{"formula": "hydroxylated m-HfO2(-111) with terminal and bridging OH coverages of 2.3 and 2.3 nm⁻²", "case": "O atom (bonded to H and C; donating an H bond to O) of intact adsorbed acetic acid, adsorbed at an areal density of 0.76/nm²", "xc": "PBEsol ΔSCF on r2SCAN+rVV10 geometries", "remark": "its lab check passed, but had no case like this; at best metastable, as a reacted form is lower", "O 1s core-electron binding energy (CEBE) from the adsorbate-free substrate's vacuum level on a scale anchored to one measured line [eV]": 538.22, "O 1s core-level shift with respect to the substrate line [eV]": 2.87}
{"formula": "the gas-phase dissociative ionization e⁻ + AsCl2Br → AsClBr + Cl⁺ + 2 e⁻", "xc": "r2SCAN-D4//ωB97X-D3(BJ)", "remark": "not checked against measurements", "thermochemical threshold at 0 K [eV]": 16.17}
{"formula": "substitutional Cu on one Si site 0.4 Å below the Si-terminated TaSi2(10-12) surface", "xc": "BEEF-vdW on rescaled rev-vdW-DF2 geometries", "remark": "the same calculation in rev-vdW-DF2 missed its lab check on pure metals", "reaction energy ΔE for host + Cu(s) → Cu-substituted host + Si(s) [eV]": 1.12, "E_seg (vs. equivalent site 4.2 Å deep, negative when this site is preferred) [eV]": -0.22}
{"formula": "amorphous Ga-Zn mixed oxide with a molar Ga-to-Zn ratio of 1:2", "case": "Zn atom (bonded to 4 O; 2.49 Å from the defect) at interstitial H (charge +1; as a hydroxyl; nearest metals Zn at 2.3 Å, Zn at 2.4 Å, Ga at 2.5 Å, Zn at 2.5 Å and Zn at 2.6 Å)", "xc": "HSE06 on r2SCAN geometries", "remark": "such values missed their lab check; a learned potential made the glass", "⁶⁷Zn quadrupolar coupling constant C_Q [MHz]": 21.3}
{"formula": "adsorbed layer of Br atoms on Si-terminated tetragonal WSi2(112)", "case": "slab area 1.24 × 10⁻¹⁴ cm² per cell", "xc": "rev-vdW-DF2", "remark": "not checked against measurements", "average formation energy per adsorbate at a coverage of 0.8 nm⁻², relative to gas-phase Br2 [eV]": -2.04, "average formation energy per adsorbate at a coverage of 3.2 nm⁻², relative to gas-phase Br2 [eV]": -1.99, "average formation energy per adsorbate at a coverage of 4.8 nm⁻², relative to gas-phase Br2 [eV]": -1.95}
{"formula": "intermediate of the gas-phase ligand exchange Ru(dmpd)2 + AlH3 → RuH(dmpd) + AlH2(dmpd)", "case": "singlet, with both the old and the new bonds; dmpd: 2,4-dimethylpentadienyl", "xc": "ωB97X-D3(BJ)", "ruthenium–carbon distance for the bond that the reaction cleaves [Å]": 2.15, "Mayer bond order (MBO) of the Ru–C bond cleaved during the reaction": 2.05, "aluminum–hydrogen distance for the bond that the reaction cleaves [Å]": 1.74, "Mayer bond order (MBO) of the Al–H bond cleaved during the reaction": 0.35, "Ru–H separation for the bond created by the reaction [Å]": 1.63, "ruthenium-hydrogen bond order from Mayer analysis for the bond that the reaction forms": 0.56}
{"formula": "the aqueous cleavage of the Ga-O bond of [Ga(OH)3-OSi(OH)3]⁻ (a cluster model of a silicate of Ga) by HF2⁻", "case": "3 further explicit waters, etchant at 1 mol/L, an alternative to the lowest path found, a path on which the metal first binds the new group", "xc": "r2SCAN-D4/SMD//B3LYP-D4", "remark": "this method missed its lab check; continuum solvation is poor at so high a charge; the metal has fewer neighbors than in many solids, so may react far more easily than its film; the metal may hold too few waters; ωB97M-V's barriers on metals are below measured ones; forms with a further bridge, which can be much lower, were left out", "Δ‡G at 25 °C (greatest increase from the reactants or any preceding local minimum) [kJ mol⁻¹]": 34.6}
{"formula": "amorphous In-Ga-Zn oxide (In:Ga:Zn = 4:2:3)", "case": "O atom (bonded to 2 In and 2 Zn; 3.61 Å from the defect) at interstitial H (charge +1; as a hydroxyl; nearest metals Zn at 2.5 Å, Zn at 2.7 Å, Zn at 2.8 Å, In at 2.9 Å and Ga at 3.6 Å)", "xc": "r2SCAN", "remark": "not checked against measurements; a learned potential made the glass; without the cell's charged background, about 0.2 eV higher per unit of positive charge; with the core hole its sign may differ", "initial-state oxygen 1s core-electron binding energy minus its mean value in the film without defects [eV]": 0.38, "initial-state oxygen 1s core-electron binding energy minus that of the same atom without the defect [eV]": 0.27}
{"formula": "CH4* → CH3* + H* on Al/Co-terminated CoAl(110)", "xc": "r2SCAN+rVV10//rev-vdW-DF2", "remark": "not checked against measurements; the slab's lower magnetic state isn't used", "Δ_rE for separately adsorbed species [eV]": -0.70}
{"formula": "O-deficient orthorhombic Pca2_1 HfO2 with uncompensated vacancies on 1.56% of the O sites", "case": "(111) film at +2% biaxial strain, Hf32O63 cell, uniform polarization reversal with oxygen crossing the cation planes, through Pbcm", "xc": "r2SCAN+rVV10", "V‡ per cation site [Å³]": 33.10, "calculated E_g (at the transition state) [eV]": 2.40}
{"formula": "W(CO)6 adsorbed on bare Cu(111)", "case": "coverage 1.14 per nm², intact", "xc": "rev-vdW-DF2", "remark": "the same calculation in r2SCAN+rVV10 missed its lab check; at best metastable, as a reacted form is lower in r2SCAN+rVV10", "electronic adsorption energy ΔE_ads, exothermic negative [eV]": -0.04}
{"formula": "gas-phase reaction NiF2 + H2 → NiHF + HF", "xc": "transition-state theory on PBE0-D3(BJ)", "remark": "not checked against measurements; the saddle lies below the separated products; oxidative addition wasn't searched", "log10(k_obs/s⁻¹) under pseudo-first-order conditions, 100 Pa co-reactant, 200 °C": -2.2, "log10(k_obs/s⁻¹) under pseudo-first-order conditions, 100 Pa co-reactant, 300 °C": -0.9, "log10(k_obs/s⁻¹) under pseudo-first-order conditions, 100 Pa co-reactant, 400 °C": -0.1}